At the HSE06 level, NiRu2Hf3 (I4/mmm, No. 139) (I4/mmm site ordering, fraction of unlike pairs = 56%) shows an electronic DOS in a window of about ±0.4 eV centered on the Fermi energy of 0.429 states/eV per atom.

According to LDA, Pt4S6SeTe (P3m1, No. 156) has an electronic DOS in a window of about ±0.4 eV centered on the Fermi energy of 0.223 states/eV per atom.